A (11-22) slab of Ba(ClO4)2·3H2O (space group No. 176) (O-terminated, with a half layer of H and 2 O beneath) was studied in r²SCAN, where its filled surface-state position with respect to the VB maximum equals 0.34 eV and its mean in-plane tensile surface stress equals 0.3 N/m.

A (10-10) slab of jeremejevite (Al6(BO3)5F3) (terminated by a half layer of F, with 2 O beneath) was studied in r²SCAN, where its filled surface-state position with respect to the VB maximum equals 1.17 eV, its surface LUMO depth below the bulk conduction band minimum equals 0.60 eV and its mean in-plane tensile surface stress equals 2.1 N/m.

Within r²SCAN, a (11-20) slab of La3WO6(BO3) (space group No. 173) (La-terminated, with La and 2 O beneath) is found to have a filled surface-state position with respect to the VB maximum of 0.12 eV and a mean in-plane tensile surface stress of 0.3 N/m.

Within r²SCAN, a (112) slab of MgCrO4 (space group No. 63) (O-terminated, with O beneath) is found to have a filled surface-state position with respect to the VB maximum of 0.53 eV and a mean in-plane tensile surface stress of 0.3 N/m.

The (001) surface of Na2SnO3 (space group C2/c) (ending in half a plane of Na over 3 O) was studied in r²SCAN, where its filled surface-state position with respect to the VB maximum equals 0.11 eV and its mean in-plane tensile surface stress equals -0.8 N/m.

A (110) slab of ordered CdTe0.875Se0.125 (space group No. 216) (terminated by a half layer of Cd4Te4, with Cd4Te3Se beneath) was studied in r²SCAN+rVV10, where its filled surface-state position with respect to the VB maximum equals 0.17 eV and its mean in-plane tensile surface stress equals 0.3 N/m.

Within r²SCAN, a (101) slab of K2AlF5 (space group No. 123) (terminated by a half layer of KF, with 2 F beneath) is found to have a filled surface-state position with respect to the VB maximum of 0.36 eV and a mean in-plane tensile surface stress of 0.3 N/m.

Within r²SCAN+rVV10, a (010) slab of wurtz-stannite AgCd2GaSe4 (Cd2Se2-terminated, with GaSe beneath) is found to have a filled surface-state position with respect to the VB maximum of 0.10 eV and a mean in-plane tensile surface stress of 0.3 N/m.

Within r²SCAN, the (100) surface of Mg2GeS4 (space group Pnma) (ending in Mg over 2 S) is found to have a filled surface-state position with respect to the VB maximum of 0.40 eV and a mean in-plane tensile surface stress of -1.3 N/m.

Within r²SCAN, a (0001) slab of Sr2Zr7O16 (space group No. 148) (terminated by 3 O, with 3 Zr beneath) is found to have a filled surface-state position with respect to the VB maximum of 0.61 eV and a mean in-plane tensile surface stress of 3.6 N/m.

The (20-1) surface of Y2CrO6 (space group C2/c) (ending in 2 O over O) was studied in r²SCAN, where its filled surface-state position with respect to the VB maximum equals 0.36 eV and its mean in-plane tensile surface stress equals 2.6 N/m.

Within r²SCAN, the (001) surface of Ca2BN2H (space group Pnma) (ending in Ca over N) is found to have a filled surface-state position with respect to the VB maximum of 0.35 eV and a mean in-plane tensile surface stress of -0.3 N/m.

A (001) slab of LiInP2O7 (space group No. 4) (terminated by a half layer of O, with PO, a half layer of O and O beneath) was studied in r²SCAN, where its filled surface-state position with respect to the VB maximum equals 2.00 eV, its surface LUMO depth below the bulk conduction band minimum equals 0.25 eV and its mean in-plane tensile surface stress equals 0.0 N/m.

The (301) surface of In2GeS4 (space group Pnma) (ending in 2 S over 2 S and In) was studied in r²SCAN, where its filled surface-state position with respect to the VB maximum equals 0.12 eV and its mean in-plane tensile surface stress equals 0.6 N/m.

A (100) slab of Th2O(PO4)2 (space group No. 64) (terminated by 2 O, with Th2O5P2 beneath) was studied in r²SCAN, where its filled surface-state position with respect to the VB maximum equals 0.32 eV, its surface LUMO depth below the bulk conduction band minimum equals 0.19 eV and its mean in-plane tensile surface stress equals 1.7 N/m.

A (001) slab of C6H6CuN5 (space group No. 59) (N-terminated, with 2 C, 2 N (out of N2H2), 2 H (out of N2H2), Cu, C2H4 and 2 N beneath) was studied in r²SCAN+rVV10, where its filled surface-state position with respect to the VB maximum equals 0.62 eV and its mean in-plane tensile surface stress equals 0.0 N/m.